Calculated properties

| Compound | Symmetry | Case | Functional | net magnetization [Bohr magnetons per atom] |
|---|---|---|---|---|
| intermetallic Fe7Co | Im-3m, No. 229 | - | LDA | 2.13 |
| intermetallic FeNiSn2 | P6/mmm, No. 191 | at 3 gigapascals | GGA-PBE | 0.42 |
| intermetallic AgCo2 | P-3m1, No. 164 | - | r²SCAN | 1.22 |
| intermetallic RhCo | R-3m, No. 166 | biaxially strained by +1.2% in the (11-20) plane | LAK | 1.54 |
| Fe3CoB4 | Pm | +3% uniaxial strain along [010] | TPSS | 0.45 |
| Sr2RuSnO6 | C2/m | - | GGA-PBEsol | 0.20 |
| SrCaRu2O6 (strontium calcium ruthenium oxide) | I-42m, No. 121 | biaxially strained by +3% in the (100) plane | GGA-PBE | 0.40 |
| intermetallic Sr3Co2Au6Sn3 | C2/m, No. 12 | - | GGA-PBE | 0.18 |